Calculated properties

We ran DFT-HSE06 on the Cuᵢ–Lu_Hf pair in monoclinic hafnia (remark: shallow levels aren't counted) and found that its maximum stable charge is 2 e and its lowest stable net charge is -2 e.